[PBEsol on r²SCAN geometries] RhAl (rhodium aluminide) [Pm-3m, cubic], vacancy-mediated migration of Ru, Rh-site substitutional–vacancy pair, vacancy also on the Rh site (remark: the same calculation in r2SCAN missed its lab check): diffusion activation energy at constant vacancy concentration = 4.11 eV